Calculations on antimony(III) telluride (Sb₂Te₃) in #12 (temperature: 600, carriers: electrons, doping: 19) with phonons at Γ and the response to a field (r2SCAN+rVV10) yield a zero-frequency dielectric constant ε(0) given to AMSET of 81.0 and an effective polar-mode energy Epo of 15 meV.
Calculations on ZnAlSbTe in #160 with phonons at Γ and the response to a field (r2SCAN+rVV10) yield a zero-frequency dielectric constant ε(0) given to AMSET of 11.1 and an effective polar-mode energy Epo of 28 meV.
Calculations on AgCu2TaTe4 in P-42m (temperature: 600, bands: hse06, carriers: holes, doping: 19) with phonons at Γ and the response to a field (r2SCAN+rVV10) yield a zero-frequency dielectric constant ε(0) given to AMSET of 8.5 and an effective polar-mode energy Epo of 15 meV.
Calculations on Pb₄MgSe₅ in #79 (temperature: 600, bands: hse06, carriers: electrons, doping: 19) with phonons at Γ and the response to a field (r2SCAN+rVV10) yield a zero-frequency dielectric constant ε(0) given to AMSET of 77.6 and an effective polar-mode energy Epo of 20 meV.
With phonons at Γ and the response to a field (r2SCAN), we obtain for Mg₅ZnSb₄ in #156 (temperature: 300, bands: hse06, carriers: electrons, doping: 19) a zero-frequency dielectric constant ε(0) given to AMSET of 31.6 and an effective polar-mode energy Epo of 23 meV.
With phonons at Γ and the response to a field (r2SCAN+rVV10), we obtain for AuAlTe₂ in #122 (temperature: 600, bands: hse06, carriers: electrons, doping: 19) a zero-frequency dielectric constant ε(0) given to AMSET of 13.7 and an effective polar-mode energy Epo of 12 meV.
With phonons at Γ and the response to a field (r2SCAN+rVV10), we obtain for CuSbTeSe in Pnma (temperature: 600, bands: hse06, carriers: holes, doping: 19) a zero-frequency dielectric constant ε(0) given to AMSET of 24.1 and an effective polar-mode energy Epo of 14 meV.
With phonons at Γ and the response to a field (r2SCAN+rVV10), we obtain for Se11S in C2 a zero-frequency dielectric constant ε(0) given to AMSET of 11.0 and an effective polar-mode energy Epo of 18 meV.
With phonons at Γ and the response to a field (r2SCAN), we obtain for Zr10Co5Ir4CuSn2Bi8 in P-4 (temperature: 900, bands: hse06, carriers: electrons, doping: 19) a zero-frequency dielectric constant ε(0) given to AMSET of 27.1 and an effective polar-mode energy Epo of 28 meV.
With phonons at Γ and the response to a field (r2SCAN+rVV10), we obtain for InSiTe₃ in #148 (temperature: 600, bands: hse06, carriers: electrons, doping: 19) a zero-frequency dielectric constant ε(0) given to AMSET of 16.9 and an effective polar-mode energy Epo of 17 meV.
With phonons at Γ and the response to a field (r2SCAN), we obtain for Na₂AuP in #15 a zero-frequency dielectric constant ε(0) given to AMSET of 12.1 and an effective polar-mode energy Epo of 20 meV.
Calculations on CsCuO in Cmcm (temperature: 300, bands: hse06, carriers: holes, doping: 19) with phonons at Γ and the response to a field (r2SCAN+U) yield a zero-frequency dielectric constant ε(0) given to AMSET of 8.9 and an effective polar-mode energy Epo of 16 meV.
With phonons at Γ and the response to a field (r2SCAN+rVV10), we obtain for Bi₂TeS₂ in #160 (temperature: 900, bands: hse06, carriers: holes, doping: 19) a zero-frequency dielectric constant ε(0) given to AMSET of 62.3 and an effective polar-mode energy Epo of 26 meV.
Calculations on Sr₃LaBi₃ in #5 with phonons at Γ and the response to a field (r2SCAN+rVV10) yield a zero-frequency dielectric constant ε(0) given to AMSET of 23.9 and an effective polar-mode energy Epo of 15 meV.
With phonons at Γ and the response to a field (r2SCAN), we obtain for Sn₂SbTe₂ in #160 (temperature: 300, bands: hse06, carriers: electrons, doping: 19) a zero-frequency dielectric constant ε(0) given to AMSET of 77.4 and an effective polar-mode energy Epo of 14 meV.
With phonons at Γ and the response to a field (r2SCAN), we obtain for ZrI2 in P63/mmc (temperature: 900, bands: hse06, carriers: holes, doping: 19) a zero-frequency dielectric constant ε(0) given to AMSET of 10.9 and an effective polar-mode energy Epo of 28 meV.